According to LAK on r2SCAN geometries, an O atom (bonded to 2 In and 1 Ga; 2.64 Å from the defect) at an O vacancy holding one H (charge +1; as H on metal; the missing O was bonded to 2 Ga and 1 Zn; nearest metals Ga at 1.9 Å, Zn at 1.9 Å, Ga at 2.4 Å, Ga at 2.4 Å and Ga at 3.4 Å) in amorphous 2:1:1 indium-gallium-zinc oxide (remark: such values missed their lab check; a learned potential made the glass) has a ¹⁷O quadrupole coupling constant (C_Q) of 2.69 MHz.

According to CCSD(T)//PBE0-D3(BJ), the gas-phase reaction HfCl3(OEt) → HfCl3(OH) + C2H4 (remark: not checked against measurements) has an enthalpy change of the reaction at 298 K of 68.4 kJ mol⁻¹.

According to transition-state theory on rev-vdW-DF2//r2SCAN+rVV10, the reaction O-[C5H13O2Si]* + MoO2Cl2 → O-MoO2Cl* + [C5H13O2Si]Cl at a full inhibitor layer of trimethoxy(propyl)silane (bound by Si(nPr)(OMe)3 + H* → SiC5H13O2* + CH4O; 1.6 per nm²), less one molecule per cell, on amorphous Ta2O5 with 4.7 OH per nm² (1.27 nm² cell, gas at 10 Pa) (remark: not checked against measurements; an unconfirmed saddle; one patch of a glass that a learned potential made; the separated products may be too high; the slab has a lower form; with estimated vibrations) has a common logarithm of the net per-site reaction rate in s⁻¹ at 250 °C, competition from other reactions ignored of -10.6, a common logarithm of the net per-site reaction rate in s⁻¹ at 400 °C, competition from other reactions ignored of -8.4 and a common logarithm of the net per-site reaction rate in s⁻¹ at 550 °C, competition from other reactions ignored of -7.0.

At the LAK on r2SCAN geometries level, an O atom (bonded to 2 In and 1 Ga; 3.79 Å from the defect) at interstitial H (charge +1; as a hydroxyl; nearest metals Zn at 2.4 Å, In at 2.7 Å, In at 2.9 Å, In at 2.9 Å and In at 2.9 Å) in amorphous 5:1:3 indium-gallium-zinc oxide (remark: such values missed their lab check; a learned potential made the glass; includes a lasting rearrangement of the glass) shows a ¹⁷O quadrupole coupling constant (C_Q) of 4.60 MHz.